DFT results

Task: estimate the r2SCAN molecular dynamics result for the recoil ejection of F from the surface of α-Al<sub>2</sub>O<sub>3</sub>(0001), initially bare, with O replaced by 2 F at 2.9 per nm² (kick along the outward normal to the F atom, which has 2 F-Al bonds to the surface and lies 0.32 Å below the highest atom, 1.37 nm² cell at 0 K, one trajectory after a recoil of 10.07 eV) (remark: the fragment may still share charge with the slab where its flight was stopped).
Answer: force on fluorine directed back towards the surface at 5.44 fs 3.67 eV/Å, force on fluorine directed back towards the surface at 11.45 fs 3.64 eV/Å, force on fluorine directed back towards the surface at 17.13 fs 2.91 eV/Å, force on fluorine directed back towards the surface at 24.88 fs 2.05 eV/Å, force on fluorine directed back towards the surface at 33.71 fs 1.36 eV/Å and force on fluorine directed back towards the surface at 41.86 fs 0.95 eV/Å